Relaxed structures from a DFT study of these cases:
- an O vacancy with added N near the interface of monoclinic HfO2(001) on amorphous SiO2
- an O vacancy near the interface of monoclinic HfO2(001) on amorphous SiO2

They can include metastable forms and reference structures, such as a clean host or a free molecule. Learned potentials proposed many of the starting structures, and made any amorphous part.

A periodic cell (Hf50NO177Si39, charge -4, net moment 1 μB), relaxed in r2SCAN:
267
Lattice="11.4649 0 0 0.1224 11.5557 0 0 0 26.6217" pbc="T T T"
O 10.548 1.81 0.144
O 0.514 4.156 0.125
O 2.852 8.667 0.099
O 7.909 8.829 0.119
O 3.461 11.325 0.121
O 1.168 6.759 0.194
O 6.069 4.211 0.307
O 2.702 2.283 0.456
O 0.548 9.324 0.52
O 7.409 0.274 0.579
O 9.574 5.31 0.565
Hf 5.663 11.423 0.728
O 5.378 7.033 0.84
Hf 3.451 6.789 1.022
Hf 9.964 9.029 1.01
Hf 7.682 4.492 1.26
Hf 9.125 0.783 1.395
Hf 4.674 3.188 1.406
Hf 0.792 2.242 1.454
Hf 0.081 5.601 1.614
Hf 2.392 10.108 1.594
Hf 6.786 7.988 1.717
O 1.163 0.286 1.773
O 8.173 2.672 1.764
O 3.566 4.885 1.758
O 5.859 9.749 1.917
O 10.604 7.388 2.018
O 5.42 1.448 2.359
O 10.093 10.665 2.396
O 7.706 6.161 2.491
O 0.886 3.944 2.607
O 3.307 8.381 2.578
O 10.476 1.756 2.684
O 8.579 8.663 2.747
O 6.233 4.022 2.836
O 1.717 6.355 2.787
O 3.85 10.975 2.812
O 3.451 2.833 3.227
O 8.061 0.526 3.265
O 10.304 5.146 3.271
O 1.242 9.759 3.284
O 5.883 7.597 3.542
Hf 0.229 0.162 3.635
Hf 7.141 2.289 3.684
Hf 2.579 4.646 3.724
Hf 9.485 6.967 3.742
Hf 4.838 9.371 3.79
Hf 3.948 1.061 4.079
Hf 10.916 3.266 4.128
Hf 1.758 7.992 4.137
Hf 8.676 10.316 4.11
Hf 6.306 5.684 4.203
O 8.833 3.021 4.505
O 4.306 5.404 4.482
O 6.654 10.032 4.488
O 2.006 0.62 4.592
O 11.221 7.59 4.573
O 5.856 1.325 5.045
O 8.209 5.937 5.142
O 10.532 10.597 5.069
O 1.365 3.623 5.156
O 3.633 8.264 5.173
O 11.163 1.493 5.381
O 6.586 3.794 5.394
O 2.038 6.092 5.412
O 8.944 8.395 5.399
O 4.395 10.72 5.406
O 3.604 2.073 5.928
O 1.356 9.02 5.947
O 8.269 11.311 5.948
O 10.51 4.349 5.973
O 5.938 6.586 6.079
Hf 1.609 1.729 6.327
Hf 8.497 4.021 6.342
Hf 6.289 10.949 6.34
Hf 3.906 6.355 6.387
Hf 10.841 8.645 6.357
Hf 9.903 0.418 6.73
Hf 5.333 2.742 6.74
Hf 0.755 5.058 6.79
Hf 7.691 7.34 6.815
Hf 3.103 9.668 6.783
O 8.95 2.216 7.143
O 4.339 4.517 7.137
O 6.705 9.113 7.122
O 11.303 6.865 7.229
O 2.254 11.502 7.227
O 6.192 1.037 7.68
O 10.893 10.279 7.681
O 1.645 3.359 7.752
O 8.587 5.634 7.783
O 3.988 7.967 7.761
O 0.111 1.276 7.972
O 7.002 3.611 7.987
O 2.446 5.937 8.041
O 9.341 8.194 8.049
O 4.782 10.49 8
O 1.984 9.282 8.535
O 8.828 0.079 8.555
O 4.229 2.388 8.562
O 11.184 4.732 8.651
O 6.669 7.033 8.688
Hf 1.082 11.107 8.947
Hf 7.88 1.86 8.966
Hf 3.307 4.197 8.977
Hf 5.64 8.779 8.993
Hf 10.229 6.511 9.085
Hf 4.669 0.568 9.339
Hf 0.166 2.89 9.396
Hf 7.128 5.186 9.431
Hf 9.361 9.826 9.384
Hf 2.498 7.552 9.467
O 7.366 9.522 9.737
O 9.635 2.537 9.79
O 5.077 4.917 9.797
O 0.533 7.121 9.936
O 2.706 0.025 9.952
O 6.538 0.758 10.246
O 11.25 10.1 10.237
O 2.051 3.107 10.34
O 4.403 7.646 10.343
O 8.974 5.41 10.444
O 0.432 0.988 10.549
O 7.228 3.376 10.518
O 2.782 5.564 10.61
O 5.08 10.148 10.611
O 9.693 7.916 10.733
O 4.306 1.547 11.11
O 2.104 8.931 11.172
O 8.961 10.916 11.152
O 11.261 3.824 11.286
O 6.713 6.119 11.51
Hf 2.314 1.208 11.619
Hf 9.15 3.515 11.585
Hf 4.72 5.907 11.562
Hf 7.036 10.404 11.646
Hf 0.128 8.24 11.726
Hf 6.183 2.133 11.818
Hf 10.735 11.499 11.872
Hf 1.542 4.571 12.027
Hf 3.759 9.611 12.086
Hf 8.452 6.972 12.322
O 5.043 3.868 12.393
O 7.574 8.703 12.368
O 1.49 6.868 12.568
O 10.98 9.791 12.74
O 7.258 0.576 12.875
O 9.679 1.604 12.871
O 2.553 2.924 12.863
O 0.749 0.627 13.028
O 4.006 7.772 12.996
O 7.593 3.016 13.139
O 9.331 4.878 13.107
O 10.511 7.005 13.13
O 5.512 10.441 13.104
N 3.158 11.367 13.131
O 3.347 5.403 13.206
Si 4.057 3.127 13.474
Si 8.248 1.618 13.65
O 4.824 1.663 13.568
Si 2.763 6.87 13.565
O 0.493 4.759 13.686
Si 10.577 5.53 13.918
O 1.808 9.509 14.149
Si 4.769 11.495 14.135
Si 1.471 11.188 14.192
O 8.174 6.974 14.358
O 3.959 3.619 14.977
O 11.336 10.959 14.997
O 2.368 7.202 15.113
O 5.82 0.388 15.3
O 8.171 1.494 15.272
O 4.2 10.424 15.332
O 9.095 9.259 15.429
O 10.4 5.375 15.543
Si 1.637 8.604 15.498
O 1.987 0.294 15.58
Si 8.356 7.81 15.695
O 11.526 8.466 15.787
Si 10.582 9.813 15.823
Si 6.769 1.335 16.125
O 6.078 2.799 16.401
Si 4.634 3.524 16.413
O 6.898 7.985 16.383
Si 3.077 10.821 16.387
O 4.77 5.071 16.845
O 2.302 9.42 16.751
O 9.153 7.067 16.948
Si 10.289 5.929 17.044
O 3.557 2.741 17.329
O 10.426 10.309 17.37
O 7.087 0.747 17.615
O 0.227 6.564 17.559
O 4.637 7.64 17.581
O 3.439 0.061 17.715
Si 6.119 8.307 17.732
Si 4.229 6.109 17.94
O 6.197 9.895 17.914
O 9.993 4.791 18.225
O 2.656 5.968 18.186
Si 3.113 1.541 18.293
O 1.532 1.646 18.616
Si 7.012 11.075 18.65
Si 1.23 6.372 18.793
Si 10.115 10.565 18.91
O 6.686 7.679 19.144
O 8.503 10.647 19.168
O 4.991 5.672 19.296
O 10.735 0.372 19.372
O 4.011 1.725 19.619
Si 10.699 4.403 19.662
O 0.643 5.202 19.745
O 1.363 7.716 19.66
Si 0.394 1.459 19.754
O 10.764 9.381 19.829
O 11.036 2.841 19.864
O 6.042 11.416 19.907
Si 6.165 6.456 20.062
O 7.405 5.477 20.34
O 1.816 10.149 20.413
Si 0.724 8.941 20.471
Si 4.842 0.806 20.649
O 9.791 4.809 20.947
O 1.179 1.026 21.132
O 3.68 0.01 21.499
O 5.801 1.768 21.508
O 5.486 6.867 21.49
Si 2.193 11.266 21.543
Si 8.33 5.017 21.583
O 5.197 4.243 21.974
O 0.518 8.536 22.03
O 7.717 3.613 22.172
Si 6.202 3.04 22.395
Si 5.018 5.745 22.574
O 8.305 6.204 22.708
O 1.714 10.639 22.974
O 3.531 5.895 23.119
Si 0.722 9.386 23.404
O 6.002 5.842 23.849
O 6.008 2.504 23.909
O 10.746 9.88 23.909
Si 7.388 6.624 24.012
O 7.103 8.186 24.253
O 10.089 0.755 24.375
O 1.655 4.821 24.393
O 11.387 2.94 24.49
O 8.252 10.42 24.497
O 3.513 1.407 24.595
Si 3.189 5.234 24.587
O 1.308 8.465 24.591
O 10.624 5.417 24.782
Si 9.775 10.807 24.809
Si 4.749 2.442 24.921
O 4.068 3.897 24.866
Si 0.331 4.362 25.145
Si 11.158 1.562 25.274
O 8.107 6.028 25.327
Si 7.247 9.43 25.323
O 1.131 0.807 25.524
O 3.486 6.25 25.739
O 5.903 10.193 25.721
Si 9.653 6.199 25.811
Si 2.696 1.043 25.973
O 10.12 7.709 25.997
Si 1.353 8.249 26.204
O 5.192 1.87 26.379
O 9.946 10.755 26.415

A periodic cell (Hf50NO177Si39, charge -3), relaxed in r2SCAN:
267
Lattice="11.4649 0 0 0.1224 11.5557 0 0 0 26.6217" pbc="T T T"
O 0.538 4.155 0.131
O 2.887 8.665 0.119
O 7.944 8.832 0.112
O 3.484 11.327 0.122
O 10.572 1.827 0.151
O 1.19 6.768 0.201
O 6.103 4.202 0.296
O 2.728 2.287 0.455
O 0.587 9.344 0.532
O 7.444 0.303 0.561
O 9.62 5.332 0.577
Hf 5.703 11.434 0.697
O 5.419 7.032 0.863
Hf 3.488 6.799 1.046
Hf 10.003 9.045 1.008
Hf 7.713 4.516 1.246
Hf 9.158 0.801 1.391
Hf 4.705 3.191 1.382
Hf 0.823 2.261 1.453
Hf 0.12 5.614 1.612
Hf 2.432 10.122 1.597
Hf 6.829 8.011 1.709
O 1.204 0.306 1.783
O 8.223 2.704 1.766
O 3.607 4.889 1.766
O 5.9 9.773 1.913
O 10.657 7.41 2.025
O 5.46 1.471 2.346
O 10.136 10.69 2.404
O 7.752 6.184 2.488
O 0.933 3.962 2.606
O 3.357 8.408 2.592
O 10.517 1.771 2.694
O 8.625 8.688 2.74
O 6.279 4.051 2.83
O 1.772 6.38 2.782
O 3.889 10.999 2.815
O 8.092 0.549 3.245
O 3.488 2.848 3.222
O 10.352 5.168 3.277
O 1.284 9.782 3.292
O 5.941 7.634 3.547
Hf 0.283 0.187 3.641
Hf 7.192 2.319 3.665
Hf 2.633 4.669 3.713
Hf 9.544 6.996 3.734
Hf 4.893 9.404 3.782
Hf 3.993 1.086 4.063
Hf 10.968 3.286 4.124
Hf 1.812 8.019 4.134
Hf 8.734 10.349 4.095
Hf 6.36 5.717 4.184
O 8.883 3.03 4.522
O 4.359 5.447 4.467
O 6.713 10.071 4.484
O 2.057 0.627 4.62
O 11.276 7.62 4.582
O 5.9 1.364 5.034
O 8.264 5.971 5.138
O 10.588 10.621 5.081
O 1.413 3.652 5.153
O 3.686 8.303 5.173
O 11.224 1.527 5.41
O 6.641 3.837 5.39
O 2.09 6.123 5.405
O 9 8.437 5.387
O 4.457 10.757 5.405
O 3.655 2.118 5.912
O 8.332 11.4 5.911
O 10.559 4.399 5.956
O 1.418 9.068 5.954
O 5.996 6.638 6.066
Hf 1.674 1.764 6.332
Hf 8.556 4.067 6.323
Hf 10.901 8.696 6.348
Hf 6.357 11.019 6.309
Hf 3.964 6.409 6.36
Hf 9.966 0.447 6.731
Hf 5.375 2.794 6.712
Hf 0.809 5.08 6.767
Hf 7.753 7.387 6.782
Hf 3.164 9.72 6.773
O 4.388 4.566 7.108
O 6.798 9.188 7.114
O 9.059 2.289 7.19
O 11.369 6.899 7.227
O 2.237 0.018 7.289
O 6.26 1.106 7.667
O 1.696 3.399 7.735
O 4.053 8.021 7.749
O 10.963 10.331 7.692
O 8.637 5.692 7.776
O 0.179 1.296 8.037
O 7.067 3.663 7.985
O 2.496 5.984 8.021
O 9.413 8.245 8.027
O 4.862 10.563 7.993
O 8.826 0.101 8.506
O 4.284 2.448 8.54
O 2.047 9.341 8.534
O 11.197 4.73 8.638
O 6.727 7.096 8.652
Hf 7.937 1.914 8.93
Hf 5.751 8.874 8.942
Hf 3.366 4.261 8.952
Hf 10.303 6.558 9.044
Hf 1.21 11.167 9.008
Hf 4.752 0.644 9.338
Hf 0.222 2.914 9.408
Hf 7.169 5.258 9.394
Hf 2.542 7.596 9.419
Hf 9.449 9.887 9.354
O 5.148 5.037 9.738
O 7.482 9.511 9.775
O 0.6 7.152 9.913
O 9.682 2.389 9.954
O 2.965 11.543 10.073
O 11.32 10.161 10.234
O 6.594 0.927 10.255
O 2.056 3.277 10.289
O 4.451 7.863 10.337
O 9.027 5.429 10.423
O 7.365 3.395 10.529
O 2.888 5.681 10.588
O 5.277 10.287 10.58
O 0.627 1.04 10.664
O 9.788 7.932 10.697
O 4.32 1.746 11.047
O 9.036 11.035 11.104
O 2.122 8.954 11.163
O 11.265 3.895 11.266
O 6.78 6.305 11.419
Hf 4.782 6.058 11.519
Hf 9.219 3.67 11.566
Hf 0.163 8.304 11.708
Hf 7.153 10.429 11.657
Hf 10.691 0.026 11.845
Hf 2.525 1.151 11.83
Hf 6.085 2.293 11.873
Hf 1.577 4.625 11.945
Hf 3.891 9.554 11.872
O 5.132 4.178 12.299
Hf 8.517 7.037 12.326
O 7.925 8.85 12.436
O 1.498 6.865 12.499
O 11.022 9.874 12.742
O 7.156 0.634 12.82
O 2.628 3.039 12.82
O 3.989 7.731 12.937
O 9.697 1.494 12.953
O 7.743 3.028 13.022
N 3.584 11.303 12.993
O 9.406 4.956 13.094
O 0.842 0.516 13.193
O 3.338 5.386 13.185
O 10.553 7.086 13.178
O 5.666 9.948 13.195
Si 4.088 3.557 13.475
Si 2.737 6.862 13.526
Si 8.226 1.594 13.614
O 4.963 2.179 13.552
O 0.548 4.792 13.646
Si 10.659 5.587 13.918
O 1.603 9.55 14.245
Si 4.805 10.937 14.169
O 8.05 6.896 14.313
Si 0.962 11.075 14.456
O 3.969 3.966 15.031
O 2.271 7.184 15.049
O 5.65 0.271 15.138
O 7.996 1.447 15.212
O 10.949 10.915 15.166
O 4.094 10.095 15.402
O 10.451 5.396 15.527
Si 1.474 8.518 15.51
O 8.86 9.137 15.527
O 1.822 0.104 15.632
Si 8.155 7.656 15.7
O 11.351 8.373 15.751
Si 6.591 1.204 16.027
Si 10.33 9.636 15.956
O 5.873 2.613 16.391
Si 4.486 3.438 16.44
O 6.691 7.804 16.36
Si 2.951 10.627 16.4
O 2.121 9.27 16.806
O 8.963 6.897 16.925
Si 10.195 5.867 17.04
O 3.3 2.54 17.09
O 4.728 4.806 17.253
O 6.964 0.537 17.464
O 10.292 10.049 17.508
O 11.512 6.602 17.639
O 4.484 7.486 17.598
Si 5.956 8.168 17.729
O 3.476 11.467 17.677
O 6.048 9.758 17.894
Si 4.072 5.994 18.103
Si 2.951 1.41 18.176
O 9.924 4.675 18.158
O 2.48 5.88 18.167
O 1.377 1.45 18.541
Si 6.865 10.96 18.596
Si 1.088 6.326 18.829
Si 9.954 10.436 19.019
O 6.569 7.589 19.134
O 8.335 10.546 19.189
O 10.57 0.271 19.382
O 3.881 1.71 19.463
Si 10.594 4.307 19.616
O 4.707 5.781 19.568
Si 0.258 1.35 19.713
O 0.521 5.123 19.743
O 1.256 7.652 19.713
O 10.931 2.747 19.79
O 5.901 11.412 19.814
O 10.615 9.3 19.984
Si 6.049 6.451 20.154
O 7.269 5.419 20.336
O 1.693 10.1 20.403
Si 4.708 0.826 20.535
Si 0.625 8.876 20.533
O 9.674 4.729 20.878
O 1.049 0.975 21.098
O 3.566 0.027 21.401
O 5.642 1.818 21.381
Si 8.234 4.949 21.55
Si 2.096 11.239 21.504
O 5.552 6.922 21.631
O 5.163 4.283 22.023
O 7.648 3.53 22.118
O 0.502 8.475 22.096
Si 6.118 3.012 22.341
Si 5.027 5.772 22.663
O 8.26 6.115 22.698
O 1.685 10.627 22.959
O 3.535 5.941 23.178
Si 0.723 9.37 23.433
O 5.956 2.416 23.834
O 6.002 5.82 23.947
O 10.754 9.87 23.944
Si 7.403 6.591 24.025
O 7.15 8.166 24.244
O 10.1 0.759 24.381
O 1.677 4.805 24.404
O 11.398 2.941 24.493
O 8.266 10.425 24.498
O 3.493 1.394 24.589
Si 3.203 5.225 24.619
O 1.345 8.474 24.616
O 10.659 5.43 24.787
Si 9.785 10.815 24.819
Si 4.74 2.414 24.893
O 4.091 3.884 24.864
Si 0.349 4.36 25.15
Si 11.169 1.565 25.277
O 8.149 6.026 25.34
Si 7.275 9.415 25.311
O 1.134 0.805 25.546
O 5.931 10.177 25.719
O 3.507 6.216 25.789
Si 9.694 6.215 25.817
Si 2.702 1.039 25.979
O 10.158 7.725 26.005
Si 1.387 8.258 26.223
O 5.209 1.86 26.351
O 9.964 10.772 26.426

A periodic cell (Hf50NO177Si39, charge -3), relaxed in r2SCAN:
267
Lattice="11.4649 0 0 0.1224 11.5557 0 0 0 26.6217" pbc="T T T"
O 10.561 1.803 0.134
O 0.516 4.14 0.119
O 2.874 8.655 0.103
O 7.928 8.823 0.108
O 3.473 11.318 0.112
O 1.186 6.749 0.199
O 6.091 4.199 0.299
O 2.719 2.278 0.448
O 0.572 9.321 0.521
O 7.428 0.277 0.568
O 9.593 5.314 0.561
Hf 5.683 11.42 0.71
O 5.409 7.024 0.833
Hf 3.482 6.785 1.019
Hf 9.988 9.025 0.998
Hf 7.704 4.494 1.248
Hf 9.146 0.779 1.381
Hf 0.809 2.243 1.436
Hf 4.694 3.182 1.387
Hf 0.104 5.596 1.603
Hf 2.417 10.107 1.582
Hf 6.816 7.987 1.703
O 1.184 0.284 1.763
O 8.202 2.676 1.76
O 3.596 4.883 1.759
O 5.891 9.748 1.912
O 10.636 7.387 2.016
O 5.448 1.454 2.351
O 10.12 10.667 2.392
O 7.735 6.162 2.488
O 0.917 3.941 2.595
O 3.338 8.383 2.578
O 10.5 1.755 2.677
O 8.608 8.663 2.736
O 6.263 4.027 2.832
O 1.745 6.354 2.786
O 3.881 10.979 2.794
O 8.083 0.525 3.249
O 3.477 2.834 3.214
O 10.33 5.144 3.264
O 1.274 9.762 3.283
O 5.912 7.6 3.533
Hf 0.262 0.165 3.621
Hf 7.176 2.293 3.665
Hf 2.614 4.648 3.709
Hf 9.522 6.969 3.727
Hf 4.872 9.375 3.77
Hf 3.982 1.065 4.053
Hf 10.948 3.266 4.112
Hf 1.793 7.993 4.124
Hf 8.713 10.321 4.089
Hf 6.338 5.691 4.188
O 8.866 3.017 4.51
O 4.34 5.407 4.483
O 6.693 10.031 4.482
O 2.041 0.629 4.579
O 11.256 7.588 4.572
O 5.887 1.334 5.032
O 1.393 3.628 5.147
O 8.244 5.942 5.138
O 10.57 10.593 5.063
O 3.67 8.269 5.168
O 11.2 1.499 5.38
O 6.625 3.81 5.394
O 2.074 6.096 5.414
O 8.979 8.4 5.39
O 4.433 10.728 5.386
O 3.639 2.095 5.904
O 1.395 9.022 5.942
O 8.31 11.35 5.916
O 10.545 4.37 5.957
O 5.977 6.61 6.069
Hf 1.65 1.74 6.306
Hf 8.54 4.047 6.319
Hf 10.882 8.653 6.34
Hf 6.332 10.97 6.306
Hf 3.945 6.374 6.374
Hf 9.952 0.414 6.704
Hf 5.36 2.762 6.71
Hf 0.795 5.057 6.773
Hf 7.734 7.35 6.792
Hf 3.144 9.679 6.759
O 4.395 4.546 7.143
O 6.765 9.137 7.12
O 9.027 2.249 7.157
O 11.345 6.867 7.23
O 2.284 11.509 7.203
O 6.245 1.069 7.659
O 1.685 3.37 7.739
O 10.937 10.294 7.67
O 8.62 5.657 7.781
O 4.036 7.984 7.762
O 0.154 1.284 7.99
O 7.054 3.63 7.997
O 2.485 5.948 8.045
O 9.388 8.207 8.036
O 4.834 10.524 7.968
O 8.835 0.075 8.503
O 4.264 2.411 8.52
O 2.03 9.3 8.52
O 11.19 4.712 8.643
O 6.702 7.038 8.684
Hf 7.946 1.878 8.902
Hf 1.152 11.123 8.94
Hf 3.35 4.217 8.967
Hf 5.703 8.816 8.959
Hf 10.282 6.527 9.059
Hf 4.729 0.606 9.301
Hf 0.212 2.892 9.393
Hf 7.147 5.21 9.422
Hf 9.408 9.846 9.351
Hf 2.539 7.577 9.456
O 7.435 9.507 9.748
O 5.135 4.905 9.837
O 2.787 0.073 9.9
O 9.681 2.405 9.909
O 0.578 7.135 9.924
O 6.597 0.855 10.236
O 11.283 10.125 10.22
O 2.055 3.196 10.314
O 9.005 5.394 10.425
O 4.456 7.724 10.363
O 7.378 3.307 10.533
O 5.193 10.232 10.548
O 0.538 0.99 10.585
O 2.859 5.614 10.617
O 9.744 7.912 10.718
O 4.339 1.705 11.033
O 2.13 8.963 11.143
O 8.997 10.99 11.106
O 11.282 3.877 11.277
O 6.754 6.155 11.499
Hf 9.242 3.625 11.594
Hf 4.748 5.96 11.588
Hf 7.098 10.436 11.634
Hf 2.416 1.163 11.665
Hf 0.148 8.303 11.7
Hf 10.642 0.009 11.818
Hf 6.143 2.208 11.795
Hf 1.594 4.606 12
Hf 3.86 9.607 11.962
Hf 8.479 7.011 12.341
O 5.061 3.938 12.439
O 7.706 8.766 12.386
O 1.494 6.917 12.524
O 10.982 9.865 12.723
O 7.245 0.677 12.799
O 9.675 1.648 12.835
O 2.578 2.945 12.841
N 3.408 11.366 12.85
O 4.012 7.798 12.999
O 0.724 0.607 13.149
O 7.648 3.081 13.051
O 9.415 4.928 13.105
O 5.628 10.344 13.132
O 3.333 5.447 13.221
O 10.526 7.085 13.181
Si 4.059 3.175 13.498
Si 2.744 6.925 13.546
O 4.856 1.721 13.56
Si 8.247 1.683 13.624
O 0.55 4.818 13.668
Si 10.647 5.596 13.932
Si 4.812 11.479 14.037
O 8.08 6.897 14.342
O 1.581 9.716 14.251
Si 0.888 11.217 14.448
O 3.914 3.646 15
O 2.283 7.327 15.058
O 10.856 10.996 15.104
O 5.885 0.313 15.206
O 8.13 1.577 15.238
O 4.027 10.637 15.253
O 10.445 5.397 15.541
Si 1.532 8.688 15.518
O 8.89 9.139 15.537
O 1.648 0.321 15.662
Si 8.19 7.662 15.727
O 11.423 8.514 15.837
Si 10.329 9.722 15.963
Si 6.734 1.301 16.091
Si 2.916 10.926 16.344
O 5.968 2.721 16.415
Si 4.569 3.531 16.448
O 6.726 7.81 16.388
O 2.252 9.476 16.751
O 4.749 5.072 16.892
O 9.006 6.916 16.956
Si 10.232 5.876 17.06
O 3.44 2.816 17.355
O 10.264 10.203 17.494
O 3.345 0.152 17.648
O 7.093 0.685 17.56
O 0.107 6.602 17.614
O 4.515 7.648 17.64
Si 6.023 8.262 17.748
O 6.206 9.848 17.86
Si 4.142 6.1 17.973
O 2.559 5.947 18.144
O 9.975 4.7 18.2
Si 3.013 1.596 18.305
O 1.436 1.659 18.639
Si 6.956 11.052 18.631
Si 1.156 6.359 18.804
Si 10.015 10.532 19.035
O 6.605 7.657 19.157
O 4.875 5.679 19.35
O 8.407 10.652 19.276
O 10.672 0.34 19.41
O 3.921 1.751 19.624
Si 10.654 4.365 19.665
O 0.6 5.16 19.736
O 1.307 7.698 19.674
Si 0.322 1.438 19.796
O 5.919 11.415 19.821
O 10.954 2.808 19.924
O 10.687 9.358 19.943
Si 6.093 6.436 20.083
O 7.334 5.448 20.325
O 1.76 10.132 20.424
Si 0.682 8.913 20.512
Si 4.773 0.814 20.622
O 9.74 4.832 20.918
O 1.126 1.003 21.157
O 3.633 0.007 21.486
O 5.767 1.756 21.463
O 5.468 6.861 21.525
Si 8.28 5.004 21.561
Si 2.153 11.248 21.551
O 5.18 4.231 21.985
O 7.696 3.585 22.141
O 0.527 8.488 22.067
Si 6.182 3.014 22.369
Si 5.008 5.728 22.6
O 8.266 6.183 22.693
O 1.702 10.618 22.987
O 3.52 5.881 23.135
Si 0.726 9.359 23.424
O 6.003 2.464 23.88
O 5.991 5.823 23.876
O 10.749 9.849 23.926
Si 7.378 6.609 24.012
O 7.102 8.173 24.249
O 10.1 0.736 24.364
O 1.664 4.79 24.402
O 11.378 2.93 24.479
O 8.258 10.412 24.492
O 3.517 1.392 24.585
Si 3.194 5.21 24.598
O 1.327 8.444 24.604
O 10.637 5.415 24.775
Si 9.781 10.794 24.806
Si 4.758 2.42 24.905
O 4.085 3.879 24.872
Si 0.331 4.347 25.139
Si 11.163 1.551 25.261
O 8.12 6.025 25.322
Si 7.256 9.418 25.313
O 1.139 0.806 25.523
O 5.915 10.183 25.72
O 3.497 6.225 25.751
Si 9.667 6.199 25.802
Si 2.705 1.035 25.964
O 10.14 7.705 25.996
Si 1.374 8.237 26.212
O 5.207 1.855 26.366
O 9.957 10.751 26.413
